With DFT-PBEsol, we obtain for In4AlAs5 (R3m) a volume of 27 Å³ per atom.
With DFT (r2SCAN), we obtain for As substituting for P (site 3 of 3) in Sr2Cu6P5 (I4/mmm) (20% As) a lattice constant a of 4.114 Å, a lattice constant c of 24.91 Å, a mean distance from the doped site to its 5 nearest neighbours of 2.484 Å and a change in volume per atom of 2.611 %.
Calculations on TiTaW2 (Cmm2, orthorhombic) with SevenNet-0 (machine-learned potential) yield a formation energy of -0.1 eV per atom.
With PW91, we obtain for ordered BaZn0.75Cd0.25OSe (Pm, monoclinic) (remark: doubtful: it includes the strain energy of another functional's geometry) a formation energy of -1.7 eV per atom.
With DFT-PBE, we obtain for Hf replacing Ti in ordered Zr0.5Ti0.5N (P-6m2, hexagonal) (11.1% Hf) a density of states within about 0.4 eV of the Fermi level of 0.294 states/eV per atom.
Calculations on the (11-20) surface of FePtNi (P3m1) (6.6 Å film) with DFT-PBEsol yield a density of states within about 0.2 eV of the Fermi level of 0.957 states/eV per atom, a spin polarisation near the Fermi level of -47.58 % and a largest spin moment on one atom of 3.016 μB.
With DFT (r2SCAN), we obtain for a neutral Al vacancy (next to 3 C and 2 O) in Al2CO (P-6m2) (32-atom cell) a mean outward shift of the defect site's first shell of neighbours of 0.107 Å and a largest shift of a host atom of 0.187 Å.
With DFT-PBEsol, we obtain for a neutral vacant Ga site in a sheet of ordered In0.5Ga0.5Se0.5Te0.5 (36-atom cell) a computed widest gap near the Fermi level of 0.414 eV and a computed gap between filled and empty levels of 0.000 eV.